First-principles data

At the DFT-PBEsol level, orthorhombic ZrTi₂MoZn₂ intermetallic (Cmmm, orthorhombic) (+3% strain along the [001] axis, no transverse cell relaxation) shows a density of states within about 0.2 eV of the Fermi level of 0.900 states/eV per atom, an energy relative to the unstrained cell of 8.382 meV/atom and a uniaxial stress, positive in tension of 5.190 GPa.